compound	system	theory	remark	result
amorphous In-Ga oxide (In:Ga = 3:1)	O atom (bonded to 2 In and 1 Ga; 2.67 Å from the defect) at an O vacancy holding one H (charge -1; as H on metal; the missing O was bonded to 3 In and 1 Ga; nearest metals Ga at 1.3 Å, In at 1.7 Å, In at 2.6 Å, In at 2.6 Å and In at 3.7 Å)	LAK on r2SCAN geometries	such values missed their lab check; a learned potential made the glass; metals trap two of the electrons, and in HSE06 such forms are almost never as stable as charge +1	¹⁷O QCC (C_Q) 5.12 MHz
a-InGaZnO (In:Ga:Zn = 2:1:2)	O atom (bonded to 1 In, 1 Ga and 1 Zn; 2.80 Å from the defect) at interstitial H (charge -1; as a hydroxyl; nearest metals Zn at 2.5 Å, In at 2.7 Å, Ga at 2.7 Å, Ga at 2.9 Å and Ga at 3.0 Å)	LAK on r2SCAN geometries	such values missed their lab check; a learned potential made the glass; it may ionize in a larger cell; metals trap two of the electrons, and in HSE06 such forms are almost never as stable as charge +1; includes a lasting rearrangement of the glass	¹⁷O QCC (C_Q) 3.59 MHz
amorphous In-Ga-O with In:Ga = 1:2	O atom (bonded to 1 In and 2 Ga at 1.87 to 2.21 Å), no defects, quench #2	LAK on r2SCAN geometries	such values missed their lab check; a learned potential made the glass	¹⁷O QCC (C_Q) 3.97 MHz
amorphous In-Ga-Zn oxide (In:Ga:Zn = 1:1:2)	O atom (bonded to 2 Ga and 1 Zn; 2.90 Å from the defect) at interstitial H (charge -1; as H on metal; nearest metals Ga at 1.6 Å, Zn at 2.1 Å, Zn at 3.0 Å, In at 3.2 Å and Zn at 3.3 Å)	r2SCAN	such values missed their lab check; a learned potential made the glass; usually not the lowest form at this charge; includes a lasting rearrangement of the glass	¹⁷O QCC (C_Q) 4.51 MHz; EFG asymmetry parameter η 0.82